When the initial uptake of bis(cyclopentadienyl)dihydridomolybdenum after the inhibitor aniline (100 Pa; a layer with a one-molecule gap in each cell wherever it stays) on bare Mo(110) surface relative to amorphous SiO2 with 4.1 OH nm⁻² (P_prec = 10 Pa) is calculated with transition-state theory on r2SCAN+rVV10 (no better than guessing on published processes) (remark: this method missed its lab check on sticking probabilities; first steps on ideal surfaces, not a film's selectivity; one patch of a glass that a learned potential made; the limits are for a further step that takes 1 s or no time; the slab has a lower form; this approach missed its lab check on selectivity; uptake on Mo(110) may be too high; uptake on SiO2 may be too high), the lower limit of log10 r_uptake(Mo(110)) − log10 r_uptake(SiO2) at 150 °C is 0.0, the lower limit of log10 r_uptake(Mo(110)) − log10 r_uptake(SiO2) at 250 °C is 4.7, the upper limit of log10 of the uptake rate on Mo(110) over that on SiO2 at 150 °C is 7.5 and the upper limit of log10 of the uptake rate on Mo(110) over that on SiO2 at 250 °C is 6.9.